Simulation summary

PBE0-D3(BJ)//ωB97X-D3(BJ) run on gas-phase reaction e + CF3NO → NO⁺ + CF3 + 2e, parent molecule: trifluoronitrosomethane finished: thermochemical threshold energy at 0 K = 11.14 eV
CCSD(T)//ωB97X-D3(BJ) run on gas-phase dissociative electron attachment e⁻ + HfCpCl2 → HfCl2 + Cp⁻ (remark: not checked against measurements; spin-contaminated) finished: thermochemical threshold energy at 0 K = 2.82 eV